Simulation summary

compound & system & functional & remark & BDE at 0 K [eV] \\
\hline
cleavage of the HfI2–I bond in gas-phase HfI3 & - & CCSD(T)//ωB97X-D3(BJ) & not checked against measurements; includes a large, rough spin-orbit shift & 3.61 \\
gas-phase dissociation GeCl2(OiPr) → GeCl(OiPr) + Cl & - & r²SCAN-D4//ωB97X-D3(BJ) & not checked against measurements & 2.07 \\
gas-phase dissociation CoMe2 → CoMe + CH3 & - & PBE0-D3(BJ)//ωB97X-D3(BJ) & not checked against measurements & 2.11 \\
cleavage of the SnF2Br–F bond in gas-phase SnF3Br & - & PBE0-D3(BJ)//ωB97X-D3(BJ) & not checked against measurements & 4.38 \\
the gas-phase dissociation CH2ClCH2Cl → CH2ClCH2 + Cl & parent molecule: 1,2-dichloroethane & ωB97M-V//ωB97X-D3(BJ) & not checked against measurements & 3.57 \\
cleavage of the MnBr–O bond in gas-phase MnOBr & - & B2GP-PLYP-D3(BJ)//ωB97X-D3(BJ) & not checked against measurements & 3.76 \\
gas-phase dissociation ZnEt(NEtMe) → Zn(NEtMe) + C2H5 & - & PBE0-D3(BJ)//ωB97X-D3(BJ) & not checked against measurements & 2.88 \\
the gas-phase dissociation W(C6H6)2 → W(C6H6) + C6H6 & - & B2GP-PLYP-D3(BJ)//ωB97X-D3(BJ) & not checked against measurements; a ground state's spin is unsure & 4.48 \\
cleavage of the HfCl2–H bond in gas-phase HfHCl2 & - & ωB97M-V//ωB97X-D3(BJ) & not checked against measurements & 2.92 \\
gas-phase dissociation InMe2Ph → InMe2 + Ph & - & B2GP-PLYP-D3(BJ)//ωB97X-D3(BJ) & not checked against measurements & 3.25 \\
gas-phase dissociation HfCpMe → HfCp + CH3 & - & r²SCAN-D4//ωB97X-D3(BJ) & not checked against measurements & 3.00 \\
gas-phase dissociation Zn(OSiMe3)2 → Zn(OSiMe3) + OSiMe3 & - & ωB97M-V//ωB97X-D3(BJ) & not checked against measurements & 4.42 \\